Simulation summary

crystal, space group, system, functional, result
MgLu2O4, I4/mmm, on the lattice of MgSc2O4, DFT (PBEsol), mean distance to the nearest neighbour 1.931 Å; mean distance from the Lu site to its first shell of neighbours 2.005 Å
marcasite CrSb₂, -, in the NiSb₂ lattice, DFT (PBEsol), mean distance to the nearest neighbour 2.508 Å; mean distance from the Cr site to its 6 nearest neighbours 2.557 Å